crystal; symmetry; theory; remark; E_form [eV/atom]
Sn2Ni3CuSb; Cm; HSE06 hybrid DFT; doubtful: it includes the strain energy of another functional's geometry; -0.17
Pd5Sn; C2/m; r2SCAN meta-GGA; -; -0.36
GaRu3; P63/mmc; r2SCAN meta-GGA; -; 0.06
PbCs2F6; P-3m1; GAM; doubtful: it includes the strain energy of another functional's geometry; -2.50
Al16WMoTa2Ti4; Pm; PET-OMAD-S (machine-learned potential); -; -0.30
Rh3CoY2B4C2; C222; OFR2; doubtful: it includes the strain energy of another functional's geometry; -0.61
SrSb2; P21/m; OFR2; doubtful: it includes the strain energy of another functional's geometry; -0.74
TiRh2; Pnma; r2SCAN+SOC; doubtful: it includes the strain energy of another functional's geometry; -0.79
ReInSr2O6; P21/c; BLYP; doubtful: it includes the strain energy of another functional's geometry; -2.24
Rb2CsI3Br6; C2/m; PBEsol+D3(BJ); doubtful: it includes the strain energy of another functional's geometry; -1.58
ZrRhCuSi2; I-4m2; DFT (PBEsol); -; -0.81
Sn6Te5; C2/m; AM05; doubtful: it includes the strain energy of another functional's geometry; -0.14
CuRuYLa; F-43m; r2SCAN meta-GGA; -; -0.21
Cu5Rh2; C2/c; mBEEF; doubtful: it includes the strain energy of another functional's geometry; 0.07
VCu2; I4/mmm; r2SCAN meta-GGA; -; 0.09
scandium aluminate perovskite; -; r2SCAN+D3(BJ); -; -3.63
SrCaAg6; Pmm2; LAK; doubtful: it includes the strain energy of another functional's geometry; -0.10
PtRh4Ti5; P4/mmm; r2SCAN+D3(BJ); doubtful: it includes the strain energy of another functional's geometry; -0.83
Al3Pt2Sr2; C2/m; r2SCAN+SOC; -; -0.89
CaBa3S4; Cmmm; r2SCAN meta-GGA; -; -2.38
AlPt2CaSi; P4/nmm; optB88-vdW; doubtful: it includes the strain energy of another functional's geometry; -1.01
HfBa2Se4; I4/mmm; BEEF-vdW; doubtful: it includes the strain energy of another functional's geometry; -1.78
V3Si5Ge; C2; r2SCAN meta-GGA; -; -0.39
In2Al4As3Sb3; Cm; DFT (PBEsol); -; -0.19